DFT results

SevenNet-0 (machine-learned potential) run on MgTi3Zr3Se2 in #189 finished: formation enthalpy = -0.50 eV atom⁻¹
r²SCAN+rVV10 run on Ti3C2Al in P63/mmc finished: formation enthalpy = -0.93 eV atom⁻¹